With PET-MAD-S 1.6 (machine-learned potential), we obtain for the (11-20) surface of InGaAs2 (R-3m) (3.9 Å film) a surface energy γ of 0.38 J m-2.
With r²SCAN-L, we obtain for a Sb substitutional on Sn (Sb_Sn) in Cu3Au-type SnPt3 (1 in 8) a DOS within ~0.4 eV of EF of 0.331 states/eV per atom.